DFT results

Ba5AgGa2 (I4/mcm) / r2SCAN meta-GGA / bare intraband plasma frequency ħω_p 1.64 eV / minimum unscreened ħω_p over polarizations 1.52 eV / lowest plasmon energy 8.50 eV / −ε_1/ε_2 at 633 nm 0.78 / total solar absorptance of an opaque surface 45 % / T_vis of a 10 nm film 49 %
PbInSnBr5 (C2/c) / r2SCAN+rVV10 / ⟨q_Bader⟩(Pb) 1.20 e / ⟨q_Bader⟩(In) 0.75 e / ⟨q_Bader⟩(Sn) 1.16 e / ⟨q_Bader⟩(Br) -0.62 e
Ba3AuGa (Fmmm) / r2SCAN meta-GGA / density of states at the Fermi level with spin-orbit coupling 0.83 per eV per atom
Au5Zn5Al2 (R-3m) / r2SCAN meta-GGA / compression modulus 109 GPa
TaAu3 (Pmmn) / r2SCAN meta-GGA / CIE L* 76 / a* coordinate in CIELAB color space 0.00 / yellowness (b*) 5 / CIELAB chroma 5
Ce2SeCl2F2 (R-3m) / HSE06 hybrid DFT / computed E_g (direct) 3.65 eV
ordered Ag7Sn0.5Ge0.5 (Amm2) / r2SCAN meta-GGA / ρλ along the worst axis 15.2 ×10⁻¹⁶ Ω m²
Rb2CdP2Se6 (P2_1/c) / r2SCAN+rVV10 / ⟨V_Bader⟩(Rb) 29.1 Å3 / ⟨V_Bader⟩(Cd) 18.5 Å3 / ⟨V_Bader⟩(P) 14.7 Å3 / ⟨V_Bader⟩(Se) 35.6 Å3
ScZrN (P3m1) / r2SCAN meta-GGA / mean imaginary part of the interband dielectric function from 800 to 2500 nm 22
Sc6RuP2 (P-62m) / r2SCAN meta-GGA / ρλ along the worst axis 35.7 ×10⁻¹⁶ Ω m² / transport spin polarisation 14 %
Cm2SiI2 (P-3m1) / r2SCAN+rVV10 / CIE L* 56 / a* coordinate in CIELAB color space -6 / yellowness (b*) 4 / CIELAB chroma 7
SrCrN3 (P2_1/m) / HSE06 hybrid DFT / computed bandgap energy 0.00 eV